Q: What does PBEsol ΔSCF on r²SCAN+rVV10 geometries give for a surface Ru atom (bonded to 9 Ru, and to Ru of the adsorbate; level with the adsorbate-free surface's top heavy atom; one of 3 alike) beside the adsorbed product of the step Ru(EtCp)2 → Ru(EtCp)* + EtCp* on bare Ru(0001) (coverage 0.99 per nm²) (remark: its lab check passed, but had no case like this; the product may have lower forms)?
A: The Ru 3d5/2 BE (vs. EF, one-point calibration to experiment) is 279.83 eV and the Ru 3d5/2 BE shift from the substrate signal is -0.16 eV.

Q: What does r²SCAN give for W on Si's site in NbSi2 in P6222 (rich limits set by the pure elements or spontaneous vacancies, ignoring other compounds) (remark: not checked against measurements)?
A: The W impurity formation energy in the Nb-rich limit, referenced to bulk W is 1.94 eV and the W impurity formation energy in the Si-rich limit, referenced to bulk W is 2.74 eV.

Task: estimate the r²SCAN result for a free-standing 1.09 nm diameter [110] nanowire of Ru2Al3 in I4/mmm (30 atoms per repeat, as Al18Ru12, 300 K, current along the wire, by projection on atomic spheres) (remark: magnetic here, unlike the bulk, perhaps spuriously; functionals differ widely on its moments; its moments gain little, and may vanish with more k-points).
Answer: G_undercoordinated/G_total (ballistic) 86.0 %

Task: estimate the LAK with a full core hole on r²SCAN geometries result for an O atom (neighbours Ga at 1.83 Å (which has 4 O), Ga at 1.92 Å (5 O), Ga at 2.05 Å (5 O)) in amorphous oxide of In and Ga in the atomic ratio 1:5 (non-defective cell, melt-quench realization 1, spectrum broadened by 1 eV, photon energies calibrated using the experimental ZnO peak) (remark: such values missed their lab check; a learned potential made the glass).
Answer: O K-edge XANES onset energy at σ = 0.25 Mb 532.16 eV, centroid energy of the O K-edge absorption spectrum between 528 and 548 eV 538.76 eV, O K-edge NEXAFS peak position (1st of 2) 534.4 eV and O K-edge absorption peak energy (2nd of 2 peaks) 540.7 eV

Q: What does DD-r²SCAN give for the nitrogen–hydrogen complex (N_{As}–Hᵢ) in cubic gallium(III) arsenide (total magnetic moment 1 μB for q = 0 and 0 μB for q = -1, metastable configuration at q = -1) (remark: one charge would lose its carrier to a band; such values missed their lab check)?
A: The reorganisation energy λ for q = 0, starting at the q = -1 equilibrium geometry is 0.32 eV, the HR factor, q = 0, starting at the q = -1 geometry is 20, the effective phonon energy ħΩ in charge state 0, along the 0/-1 configuration coordinate is 16 meV, the reorganisation energy λ for q = -1, starting at the q = 0 equilibrium geometry is 0.25 eV, the HR factor, q = -1, starting at the q = 0 geometry is 15 and the effective phonon energy ħΩ in charge state -1, along the 0/-1 configuration coordinate is 16 meV.

Q: What does HSE06 on r²SCAN geometries give for a Ga atom (bonded to 4 O at 1.85 to 1.90 Å) in amorphous indium gallium zinc oxide with an atomic ratio of In:Ga:Zn = 1:3:6 (melt-quench model no. 8, without defects) (remark: such values missed their lab check; a learned potential made the glass)?
A: The gallium-71 quadrupolar coupling C_Q is -17.7 MHz.

Q: What does r²SCAN+rVV10 give for CO adsorbed on the β-Si₃N₄(0001) surface bearing 6.0 Cl and 6.0 NH groups per nm² (0.67 intact molecules per nm²)?
A: The energy cost of deforming the surface to its adsorbed geometry is 0.00 eV, the E(adsorbate in adsorbed geometry) − E(relaxed free adsorbate) is 0.00 eV, the interaction energy of the strained adsorbate and surface in the distortion/interaction analysis is -0.09 eV, the change in nonlocal dispersion energy on adsorption is -0.07 eV, the ΔZPVE upon adsorption is 0.01 eV and the highest harmonic wavenumber of the adsorbate is 2193 cm⁻¹.

Q: What does rev-vdW-DF2//r²SCAN+rVV10 give for the reaction N2H4 → NHNH2* + H* (dissociative adsorption) on unpassivated AlN(101̄0) surface (in-plane supercell area 0.93 nm²) (remark: not checked against measurements)?
A: The adsorption energy of the reactant before it reacts (negative values mean binding) is -2.52 eV, the reaction energy relative to the separated reactants is -3.09 eV and the reaction energy ΔE, separated reactants → product, at the most favorable site found is -3.44 eV.

Task: estimate the r²SCAN+rVV10 result for a short-circuited Ru(0001)/Hf₀.₅Zr₀.₅O₂(111)/Ru(0001) capacitor with a polar Pca2_1 film (6 cation planes thick, ordered alloy, hcp Ru strained to fit the film, abrupt single-domain model, polarization counted from cubic fluorite, with V in place of all the outermost cations and 1/2 O added for each outermost cation at its top interface, polarized away from the top interface) (remark: not checked against measurements; sensitive to spin).
Answer: ΔΦBn (top interface, vs. stoichiometric interface) 0.23 eV

Q: What does LAK ΔSCF on r²SCAN geometries give for an O atom (of a hydroxyl; neighbours Zn at 1.99 Å (which has 4 O), Zn at 2.03 Å (4 O), Zn at 2.10 Å (4 O); H at 1.007 Å; 1.01 Å from the defect) at interstitial H (charge -1; as a hydroxyl; nearest metals Zn at 2.4 Å, Zn at 2.4 Å, Zn at 2.5 Å, Zn at 2.6 Å and Ga at 2.7 Å) in amorphous Ga-Zn oxide (Ga:Zn = 1:1) (remark: a learned potential made the glass; metals trap two of the electrons; includes a lasting rearrangement of the glass; without the cell's charged background, about 0.2 eV higher per unit of positive charge)?
A: The O 1s BE shift vs. mean O BE of the defect-free film is 0.94 eV.

Task: estimate the RPBE//rev-vdW-DF2 result for the reaction 1/2 [CoCl2]2(g) + 3 SiH3CH3(g) → CoSi2(s) + SiCl2(g) + 9/2 H2(g) + 3 CH3(g) (remark: this method missed its lab check, putting depositions too far uphill).
Answer: electronic energy change of the reaction, ΔE 4.41 eV, ΔG_rxn (200 °C, each gas at 1 bar) 1.08 eV, ΔG_rxn (300 °C, each gas at 1 bar) 0.50 eV and ΔG_rxn (400 °C, each gas at 1 bar) -0.10 eV

Q: What does r²SCAN give for AlP (space group F-43m) doped with 3.8×10²⁰ cm⁻³ S occupying 1.56% of the P sublattice (r2SCAN cell size and shape kept as before doping, periodically spaced neutral dopants, local point group -43m) (remark: not checked against measurements)?
A: The mean nearest-neighbour distance of sulfur is 2.445 Å, the distance of S from the ideal lattice position is 0.00 Å and the avg. NN bond length of the replaced host atom (undoped) is 2.372 Å.

Q: What does LAK on r²SCAN geometries give for a Zn atom (bonded to 3 O; to 5 O without the defect; 1.95 Å from the defect) at an O vacancy holding one H (charge -1; as H on metal; the missing O was bonded to 1 In, 1 Ga and 2 Zn; nearest metals Ga at 1.7 Å, Zn at 1.9 Å, Zn at 1.9 Å, In at 2.6 Å and Ga at 3.2 Å) in amorphous indium gallium zinc oxide with an atomic ratio of In:Ga:Zn = 4:2:3 (remark: such values missed their lab check; a learned potential made the glass; metals trap two of the electrons, and in HSE06 such forms are almost never as stable as charge +1)?
A: The ⁶⁷Zn quadrupolar coupling constant C_Q is 17.3 MHz.

Q: What does r²SCAN+rVV10 give for the reaction O-H* + ZnMe2 → O-ZnMe* + CH4 (first ligand exchange) on hydroxylated α-Al2O3(0001), with 15.3 bridging OH per nm² (1.37 nm² cell) (remark: this method missed its lab check on barriers)?
A: The E(TS) − E(adsorbed reactants) is 0.76 eV, the ΔE‡ relative to separated reactants is -0.01 eV, the reverse energy barrier from the product state before desorption is 1.57 eV and the overall barrier for reaction and desorption, taken as the largest uphill energy difference from any earlier to any later state is 0.76 eV.

Task: estimate the HSE06 ΔSCF on r²SCAN+rVV10 geometries result for a surface F atom (bonded to Hf, and to Ta of the adsorbate; 0.1 Å above the adsorbate-free surface's top heavy atom) beside intact adsorbed TaCl5 on fluorinated monoclinic HfO₂(1̄11) surface (18.3 F/nm²) (θ = 0.76 nm⁻²) (remark: its lab check passed, but had no case like this; the surface is metastable, as it has a lower form; partly dissociated, with a bond stretched by over 18%; a bond of the surface opens).
Answer: binding energy Eb of the fluorine 1s level with respect to the vacuum level of the surface without adsorbates (calibrated to one measured line) 692.98 eV

Q: What does r²SCAN+rVV10 give for SiHMe3 adsorbed on fluorinated anatase TiO2(101), with 5.2 terminal F and 5.2 bridging F per nm² (0.86 intact molecules per nm²) (remark: at best metastable, as a reacted form is lower in r2SCAN+rVV10)?
A: The shortest nonbonded H···Ti distance between adsorbate H and surface Ti is 3.12 Å.